{"compound": "Mg₆WSeO₁₂", "space_group": "R-3", "method": "DFT-PBEsol", "G_Hill [GPa]": 76.72, "Young's modulus (Voigt–Reuss–Hill average) [GPa]": 195.2, "c11 [GPa]": 251.9, "c12 [GPa]": 86.56, "c13 [GPa]": 95.96}